Cl at the Σ17 (530)[001] symmetric tilt grain boundary in bcc W, most stable interstitial site, one solute atom per 0.88 nm²
functional: r²SCAN
remark: this method missed its lab check
E_seg vs. substitutional solute in bulk W (E_seg < 0: segregation favored): -2.57 eV